Computed values

compound  symmetry  case  theory  remark  result
gaseous TiCpCl3  -  name: trichloro(cyclopentadienyl)titanium  binary-encounter-Bethe (BEB) theory on G0W0 levels//ωB97X-D3(BJ)  not checked against measurements  total electron impact ionisation cross-section at 10 eV 0.0366 Å²; total electron impact ionisation cross-section at 12 eV 0.801 Å²; total electron impact ionisation cross-section at 15 eV 4.05 Å²; total electron impact ionisation cross-section at 20 eV 9.87 Å²; total electron impact ionisation cross-section at 30 eV 17.8 Å²; total electron impact ionisation cross-section at 50 eV 24.1 Å²
In single atom + V_S(top) in free-standing 1T-SnS₂ monolayer  -  -  RPBE on r2SCAN+rVV10 geometries  the same calculation in r2SCAN+rVV10 missed its lab check  lowest-energy-site energy with respect to an adatom on the pristine monolayer -0.30 eV
luzonite Ga₀.₇₅Al₀.₂₅As  -  Ni interstitial (Niᵢ), ordered alloy  r2SCAN with HSE06 band edges  a lower state may be missing  0–0 transition energy for electron capture starting from charge state +1 1.30 eV; Franck–Condon shift for electron capture at charge +1 0.14 eV; ⟨ħω⟩ (e⁻ capture, initial q = +1) 26 meV; lower limit of the Huang-Rhys parameter for electron capture at q = +1 5.3; classical energy barrier to non-radiative electron capture by the defect in charge state +1 2.40 eV; full width at half maximum of the emission band at 300 K for electron capture at charge +1 0.21 eV
AlSb  F4̄3m, cubic  missing antimony atom in the antimony-terminated core of the 30° Shockley partial, Burgers vector 1/6⟨112⟩, line along ⟨110⟩, glide plane (111), core structure: glide set, with its core atoms paired along the line, one defect per 17.5 Å of line  HSE06 on r2SCAN geometries  not checked against measurements; includes the potential of a charged line, which depends on the cell  ε(+1/-1) − E_VBM,bulk at the core 0.39 eV
amorphous InZnO_x (In/Zn = 1/3)  -  O atom (bonded to 4 Zn at 1.93 to 2.07 Å), non-defective cell, melt-quench realization 7  HSE06 on r2SCAN geometries  such values missed their lab check; a learned potential made the glass  ¹⁷O quadrupole coupling constant (C_Q) -1.42 MHz
otherwise H-covered Si(110)  -  band of the O-H stretch of OH bonded to Si (one mode per cell) at the reacting site after the step H2O(g) → OH* + H* (at two bonded surface atoms (bare Si and bare Si)), 1.3 nm² cell  r2SCAN+rVV10  the product may have lower forms  harmonic vibrational frequency 3747 cm^-1; 0→1 transition wavenumber (Morse oscillator estimate) 3549 cm^-1; harmonic wavenumber after deuteration (H → D) 2728 cm^-1
beta-Si3N4  P63/m  interstitial Rh, charge +2, spin 1/2, about Ci symmetry, nucleus: Rh with 6 N at 2.29 to 2.49 Å, part of the defect and with the most spin  DD-PBE0 on HSE06 geometries  transition-metal guests' couplings missed their lab check; the orbital term is left out, and may be large  isotropic ¹⁰³Rh hyperfine coupling a 47.6 MHz; anisotropic ¹⁰³Rh hyperfine constant b (A∥ = a + 2b) -20.5 MHz
amorphous Ga-Zn oxide (Ga:Zn = 2:1)  -  O atom (of a hydroxyl; neighbours Ga at 1.84 Å (which has 4 O), Ga at 1.93 Å (5 O); H at 1.008 Å; 1.01 Å from the defect) at interstitial H (charge +1; as a hydroxyl; nearest metals Ga at 2.3 Å, Ga at 2.5 Å, Ga at 2.5 Å, Ga at 2.7 Å and Zn at 2.8 Å)  LAK ΔSCF on r2SCAN geometries  a learned potential made the glass; includes a lasting rearrangement of the glass; without the cell's charged background, about 0.2 eV higher per unit of positive charge  O 1s chemical shift in binding energy, referenced to the average of all O sites in the defect-free film 1.39 eV
tetragonal polymorph of ZrO₂ (P42/nmc)  -  polar-phase (011) in-plane lattice, ε∥ = +2%, this phase in its lowest-energy epitaxial orientation  r2SCAN  the same calculation in r2SCAN+rVV10 missed its lab check  energy referenced to the polar Pca21 film 37.7 meV per formula unit
ordered Hf₀.₅Zr₀.₅O₂  Pc, monoclinic  Y-vacancy pair (Y(Zr)–V(O)), polar orthorhombic phase, Hf and Zr in alternate (001) planes, charge +2, spin 1/2, on the O site with 1 Hf and 2 Zr at a mean 2.11 Å, about C1 symmetry, nucleus: Y with 7 O at 2.18 to 2.79 Å, part of the defect, 2.35 Å from the atom with the most spin  DD-PBE0 on HSE06 geometries  -  Voronoi spin population of the atom -0.001 electrons
substitutionally P-doped Σ5 (310)[001] symmetric tilt GB in fcc Cu  -  GB coverage of one P atom per 0.20 nm², uniaxial strain along the GB normal at 0 K with no lateral strain, 40-site bicrystal supercell, shortest dimension 3.6 Å, 12 Å between GBs, zero strain at the solute-free bicrystal length, positive in tension  RPBE  -  σnn(ε = 12%) 6.7 GPa; σnn(ε = 15%) 6.2 GPa
Ge  -  Ga-H pair (Ga(Ge)–Hᵢ), at the measured lattice, charge 0, Cs but nearly C3v symmetry, local vibrational mode: the highest of 3, mainly a stretch of Ge-H  RPBE  rough, as the stretch pulls hard on its neighbours  harmonic frequency calculated in the 64-atom host supercell with one k-point 1899 cm^-1
arsenic vacancy near the Al₂O₃/In₀.₅Ga₀.₅As(110) interface  -  5.0 Å into the In₀.₅Ga₀.₅As from interface 1, the upper (110) face of In₀.₅Ga₀.₅As against Al₂O₃, site bonded to 2 Ga + 2 In  HSE06  one site in one model; one charge is only metastable; includes a wider rearrangement of the stack; not converged with the cell's size; this method missed its lab check; includes rebonding  vertical transition level relative to the valence band maximum of In₀.₅Ga₀.₅As, q = -1 → -2 1.20 eV; relaxation energy after the vertical transition from charge -1 to -2 0.11 eV; total mass-weighted displacement, -1/-2 14.0 amu^½ Å
gas-phase dissociative ionization e⁻ + Nb(SiMe3)Cl4 → NbCl4 + SiMe3⁺ + 2 e⁻  -  -  PBE0-D3(BJ)//ωB97X-D3(BJ)  not checked against measurements  minimum energy thermochemically required for the reaction at 0 K 7.80 eV
beta-Ga₂O₃  C2/m, monoclinic  Ti-vacancy pair (Ti(Ga)–V(Ga)), global-minimum configuration found for each charge state  DD-r2SCAN  its two charges lie on unlike sites or axes; not checked against measurements  trap level Et − Ev (2−/0) 2.59 eV; dε(0/-2)/dP, referenced to the VBM 18 meV/GPa; pressure dependence of the (0/-2) level depth below EC, d(EC − ET)/dP 27 meV/GPa
monoclinic HfO₂  -  Ta-H pair (Ta(Hf)–Hᵢ), spin state with total moment 1 μB for defect charge +1 and 0 μB for defect charge 0, metastable form of the defect at charge +1  HISS  one charge is never the lowest (negative U)  offset ΔQ of the potential energy curve minima for charge states +1 and 0 5.10 amu^½ Å; largest shift in atomic position between the relaxed +1 and 0 charge states 1.08 Å